GeSb2STe3, atomically thin sheet, uniaxial strain of -0.8% parallel to the shortest primitive vector by PBEsol → energy relative to the unstrained cell 0.493 meV/atom, uniaxial stress, positive in tension -0.776 N/m
zinc-blende GaSb (space group F-43m), -1.6% uniaxial strain along [001] by PBEsol → energy relative to the unstrained cell 1.412 meV/atom, uniaxial stress, positive in tension -0.913 GPa
Li2SbNbO6 (space group R-3), +1.5% uniaxial strain along [0001] by PBE → energy relative to the unstrained cell 1.340 meV/atom, uniaxial stress, positive in tension 2.641 GPa
ordered W0.5Mo0.5SSe (space group Pm, No. 6), (001) plane strained biaxially by +1.5% by MACE-MPA-0+D3(BJ) (machine-learned potential) → energy relative to the unstrained cell 6.625 meV/atom, mean in-plane stress, positive in tension 3.613 GPa
MoTi3Si3Ge (space group Pm, No. 6), (001) plane strained biaxially by +1.5% by PET-MAD-S 1.6 (machine-learned potential) → energy relative to the unstrained cell 5.250 meV/atom, mean in-plane stress, positive in tension 3.770 GPa
AlVO3 (space group R32, No. 155), (0001) plane strained biaxially by +1.5% by MACE-MPA-0 (machine-learned potential) → energy relative to the unstrained cell 5.212 meV/atom, mean in-plane stress, positive in tension 5.700 GPa
ThO2 (space group Fm-3m), +5.4% shear strain between [001] and [110] by vdW-DF-cx → energy relative to the unstrained cell 10.30 meV/atom, shear stress 4.218 GPa
Ca3AsSb (space group Pmm2, No. 25), +2% biaxial (001) strain at constant perpendicular cell length by PET-OMAD-S (machine-learned potential) → energy relative to the unstrained cell 6.387 meV/atom, mean in-plane stress, positive in tension 1.410 GPa
Sr2TiMnO6 (space group P4/mmm), +2% uniaxial strain along [100], other dimensions held by PET-OMat-S (machine-learned potential) (remark: not the ground state) → energy relative to the unstrained cell 3.697 meV/atom, uniaxial stress, positive in tension 4.776 GPa
ordered HfSnSe0.5S3.5 (space group P1, No. 1), (001) plane strained biaxially by +1.5% by PET-MAD-S 1.6 (machine-learned potential) → energy relative to the unstrained cell 4.253 meV/atom, mean in-plane stress, positive in tension 2.170 GPa
ordered BaZr0.5Ti0.5O3 (space group Fm-3m, No. 225), (001) plane strained biaxially by +1% by PET-OMat-S (machine-learned potential) → energy relative to the unstrained cell 2.612 meV/atom, mean in-plane stress, positive in tension 2.926 GPa
ordered NiGe0.5Si0.5 (space group P21/m, No. 11), +1.6% biaxial (100) strain at constant perpendicular cell length by RPBE (remark: doubtful) → energy relative to the unstrained cell 5.513 meV/atom
SnZnTi4N2 (space group P-6m2, No. 187), (0001) plane strained biaxially by +1% by PET-OMAD-S (machine-learned potential) → energy relative to the unstrained cell 2.225 meV/atom, mean in-plane stress, positive in tension 2.590 GPa
AlScO3 (space group R3c, No. 161), (0001) plane strained biaxially by -0.8% by PET-MAD-S 1.6 (machine-learned potential) → energy relative to the unstrained cell 2.030 meV/atom, mean in-plane stress, positive in tension -4.134 GPa
PtMgSr3O6 (space group R-3c, No. 167), uniaxial [1-100] strain of +1.6%, laterally clamped by PET-MAD-S 1.6 (machine-learned potential) → energy relative to the unstrained cell 2.063 meV/atom, uniaxial stress, positive in tension 3.012 GPa
SnSi11 (space group C222, No. 21), (001) plane strained biaxially by -1.6% by r2SCAN (remark: doubtful) → energy relative to the unstrained cell 6.246 meV/atom
HgCs2O2 (space group I4/mmm, No. 139), +2% biaxial (001) strain at constant perpendicular cell length by PBE → energy relative to the unstrained cell 1.981 meV/atom, mean in-plane stress, positive in tension 0.632 GPa
Ta5Ti3C4 (space group P3m1, No. 156), uniaxial strain ∥ [0001]: -1% by PBE → energy relative to the unstrained cell 1.479 meV/atom, uniaxial stress, positive in tension -3.687 GPa
β-PtO2, (001) plane strained biaxially by -2.4% by PET-OMat-S (machine-learned potential) → energy relative to the unstrained cell 14.20 meV/atom, mean in-plane stress, positive in tension -8.891 GPa
MoSe2, atomically thin sheet, biaxial in-plane strain ε = -1% by MACE-MPA-0+D3(BJ) (machine-learned potential) → energy relative to the unstrained cell 2.841 meV/atom, mean in-plane stress, positive in tension -1.521 N/m
Ti5C2N3 (space group R-3m, No. 166), (0001) plane strained biaxially by +1% by MACE-MPA-0 (machine-learned potential) → energy relative to the unstrained cell 3.214 meV/atom, mean in-plane stress, positive in tension 5.172 GPa
ordered Si0.5Sn0.5 (space group Pmma, No. 51), (001) plane strained biaxially by -1.5% by GFN1-xTB (tight binding) → energy relative to the unstrained cell 3.026 meV/atom, mean in-plane stress, positive in tension -1.096 GPa
SnTiSr2O6 (space group P4/m, No. 83), (110) plane strained biaxially by -2.25% by rigid-ion Morse (force field) (remark: doubtful) → energy relative to the unstrained cell 12.52 meV/atom, mean in-plane stress, positive in tension -7.296 GPa
ordered PbSnTe0.5S0.5Se (space group P4/mmm, No. 123), (100) plane strained biaxially by +1.5% by r2SCAN → energy relative to the unstrained cell 3.271 meV/atom, mean in-plane stress, positive in tension 1.117 GPa